Calculated properties

Cs2KReO4 (I-4) by HSE => calculated band gap 2.94 eV
monoclinic K2Tl2MnCl6 (C2/m, No. 12) by HSE => calculated band gap 4.38 eV
monoclinic Na3ScI4Br2 (C2, No. 5) by r2SCAN+rVV10 => calculated band gap 2.71 eV
Ag2BeSiSe4 (I-4) by GW (G0W0 from r2SCAN) => calculated band gap 2.66 eV
monoclinic NaSrB5O9 (P2_1/c, No. 14) by HSE => calculated band gap 7.08 eV
NbRhPt14 (P4/mmm) by r²SCAN => calculated band gap 0.00 eV
tetragonal Rb2PaI2Br4 (I4/mmm, No. 139) by HSE => calculated band gap 3.32 eV
orthorhombic RbAgMnTe2 (Cmme, No. 67) by r2SCAN+rVV10 => calculated band gap 1.93 eV
monoclinic CsYCd2Br8 (C2/m, No. 12) by HSE => calculated band gap 3.96 eV
monoclinic NaSmCoWO6 (P2_1, No. 4) by HSE (remark: 4f levels left out) => calculated band gap 3.57 eV
Ce2Os2Si2C (C2/m) by HSE => calculated band gap 0.00 eV
Rb2KGaAs2 (Ibam) by HSE => calculated band gap 1.24 eV